Simulation summary

BaPt3As [Cmcm] by DFT (r2SCAN) => energy of formation -0.72 eV/atom
ScCoSi₂ [Immm] by DFT (r2SCAN) => energy of formation -0.68 eV/atom
Ca₂NiCoN₂ [Pmmm] by DFT (r2SCAN) => electron density of states mass 1.0 m_e, effective density of conduction states at 300 K 2.7e+19 per cm³, distance to the next conduction band of its spin 0.13 eV, hole mass 2.2 m_e, hole density of states mass 3.3 m_e, effective density of valence states at 300 K 1.5e+20 per cm³
Hf₄MnRu₅ [P4/mmm] by DFT (r2SCAN) => net moment 0.00 μB/atom
Mg₃In₁₁ [Immm] by DFT (r2SCAN) => width of hyperbolic range 0.00 eV, mean interband ε2 from 800 to 2500 nm 83
ZnBeSe2 [R3m] by DFT (r2SCAN) => field gradient Vzz (Zn) -0.23 ×10²¹ V/m², field gradient's asymmetry (Zn) 0.00, quadrupole coupling size (Zn) 0.667 MHz, highest NQR line (Zn) 0.200 MHz, field gradient Vzz (Be) -0.066 ×10²¹ V/m², field gradient's asymmetry (Be) 0.00
EuMn(CO3)2 [R-3] by r2SCAN+U => other spins edge below the valence band top 3.32 eV, other spins edge above the conduction band bottom 0.03 eV
NaLiCa₂F₆ [R3] by DFT (r2SCAN) => energy of formation -3.69 eV/atom
SrCaAgBi [F-43m] by r2SCAN+SOC => valence spin splitting 98 meV, valence spin splitting coefficient α 1.4 eV Å, conduction spin splitting 0.00 meV
L12 ScIn₃ by DFT (r2SCAN) => mean Bader basin volume (Sc) 13.3 Å³, mean Bader basin volume (In) 25.8 Å³
C7H5NSSe [P21/c] by r2SCAN+rVV10 => field gradient Vzz (N) -5.37 ×10²¹ V/m², field gradient's asymmetry (N) 0.50, quadrupole coupling size (N) 2.65 MHz, highest NQR line (N) 2.32 MHz, field gradient Vzz (Se) 51.5 ×10²¹ V/m², field gradient's asymmetry (Se) 0.44
Nb₂WO₆ [P4₂/mnm] by hybrid DFT (HSE06) => computed least direct gap 0.61 eV
ScAgGa₂ [P4/mmm] by DFT (r2SCAN) => permittivity at 633 nm (ε1) -5.5, permittivity at 633 nm (ε2) 20
FeNpBr₆ [P3̄1m], 237Np Mössbauer spectrum by r2SCAN+rVV10 => isomer shift against NpAl2 (Np) 0.00 mm/s
Rb2CuCoCl6 [C2/m] by r2SCAN+U => site moments (Cu) -0.51 μB, site moments (Co) 2.58 μB
Mg₂Al₂Se₄S [P3̄m1] by r2SCAN+rVV10 => distance to the next valence band 0.00 eV